First-principles data

Compound  Symmetry  System  Theory  Remark  Energy of formation [eV]
Zr3TiSeTe7  P3m1  neutral Ti on the Te site (site 6 of 7), 36-atom supercell, referenced to the pure elements  MS-PBEl  doubtful: it includes the strain energy of another functional's geometry  3.48
KBa2TlI6  R3  neutral Ba vacancy (site 1 of 2), 30-atom supercell, referenced to the pure elements  r²SCAN  -  7.47
HfWC  P31m  neutral W on the Hf site, 27-atom supercell, referenced to the pure elements  HSE06  doubtful: it includes the strain energy of another functional's geometry  0.89
Pd2CuIn4  R-3m  neutral Cu on the Pd site, 28-atom supercell, referenced to the pure elements  LDA  doubtful: it includes the strain energy of another functional's geometry  1.15